At the optB88-vdW//rev-vdW-DF2 level, the surface reaction CH3CC(O)CCHCHC* + O* ⟶ CH2CC(O)CCHCHC* + OH* on the Ir(111) slab (remark: the same calculation in rev-vdW-DF2 missed its lab check) shows an activation energy E_a (reference: reactants adsorbed separately) of 1.20 eV.
At the HSE06 hybrid DFT level, interstitial O in amorphous In-Zn oxide (In:Zn = 1:3) (at a site where it rests at charge 0 as a peroxide ion, with O bonded to Zn at 1.98 Å, Zn at 2.04 Å, Zn at 2.42 Å, and O bonded to Zn at 1.98 Å, Zn at 2.04 Å, Fermi level at the conduction band minimum, against ½O2) (remark: a learned potential made the glass; not checked against measurements, and a related check on crystals missed; one site in one model) shows an energy of formation for charge state 0 of 0.66 eV and an energy of formation for charge state -2 of -0.04 eV.